DFT results

formula	space group	functional	bulk modulus [GPa]
TaMoN2	P-3m1	PET-OMat-S (machine-learned potential)	341
Mg4SnSi3N8	R3m, No. 160	PET-OMAD-S (machine-learned potential)	143
Sc3In2N5	C2/m, No. 12	PET-OMat-S (machine-learned potential)	178
Sn2SiGeO8	Pmmm, No. 47	SevenNet-0+D3(BJ) (machine-learned potential)	215
WMo2S2Se4	Cm, No. 8	PET-OMAD-S+D3(BJ) (machine-learned potential)	74
Nb2Br3Cl5	P1, No. 1	PBE+D3(BJ)	16
YAlN2	P4/mmm, No. 123	DFT (PBE)	173
In5Ga3P4Sb4	Pm, No. 6	MACE-MPA-0 (machine-learned potential)	53
Cs2FI	P4/mbm, No. 127	PET-MAD-S 1.6+D3(BJ) (machine-learned potential)	13
Sc4AlGaN6	Cmmm	PET-OMat-S (machine-learned potential)	194
B2 MgAu	Pm-3m	vdW-DF-cx	94
GaAlPSb	P3m1, No. 156	DFT (PBE)	56
Pt4InSb	C2/m, No. 12	PET-OMAD-S (machine-learned potential)	155
Pb6Te2SSe3	Cm, No. 8	PET-OMAD-S (machine-learned potential)	38
HfSnSe4	P2/m	PBE+D3(BJ)	35
Sc3InGa2N6	R3, No. 146	r2SCAN+D3(BJ)	156
HfWC	P3m1, No. 156	SevenNet-l3i5 (machine-learned potential)	246
InAl4P3As2	R3m, No. 160	DFT (PBE)	71
NbW4	I4/mmm, No. 139	DFT (PBEsol)	296
HfTiCl8	P2	PBE+D3(BJ)	12
TaNb5N6	P-6m2	PET-OMat-S (machine-learned potential)	321
MgCdAlIn3S8	R3m, No. 160	PET-OMAD-S (machine-learned potential)	72
ZrTa2Ga9	C2/m, No. 12	SevenNet-0 (machine-learned potential)	107
Bi2Sb2Se3TeS2	Cm, No. 8	SevenNet-l3i5+D3(BJ) (machine-learned potential)	31